According to HSE06 on r2SCAN geometries, an O atom (bonded to 1 Ga and 2 Zn; to 2 Ga and 2 Zn without the defect; 2.16 Å from the defect) at an O vacancy holding one H (charge +1; as H on metal; the missing O was bonded to 2 Ga and 2 Zn; nearest metals Ga at 2.2 Å, Zn at 2.4 Å, Ga at 2.4 Å, Zn at 2.6 Å and Ga at 3.5 Å) in gallium zinc oxide (amorphous, 2 Ga per 1 Zn) (remark: such values missed their lab check; a learned potential made the glass) has a quadrupole coupling C_Q of ¹⁷O of -4.53 MHz.

According to LAK on r2SCAN geometries, an O atom (bonded to 2 Ga and 2 Zn; to 2 Ga and 1 Zn without the defect; 2.81 Å from the defect) at an O vacancy (charge +2; the missing O was bonded to 4 Zn; nearest metals Zn at 1.8 Å, Zn at 2.1 Å, Zn at 2.4 Å, Zn at 2.5 Å and Ga at 3.0 Å) in gallium zinc oxide (amorphous, 1 Ga per 1 Zn) (remark: such values missed their lab check; a learned potential made the glass) has a quadrupole coupling C_Q of ¹⁷O of 4.08 MHz.